Computed values

| Formula | Functional | Remark | Distance to the nearest Au atom at the step's foot [Å] | QTAIM charge at the foot of the step [e] | Absolute Hirshfeld spin magnetic moment at the base of the step [μ_B] |
|---|---|---|---|---|---|
| single Ti atom adsorbed at the B step edge (triangular microfacet) of Au(111) | r2SCAN+rVV10 | a lower site may have been missed; the adatom is metastable, as it's lower once it enters or rearranges the surface | 2.59 | 1.42 | 1.40 |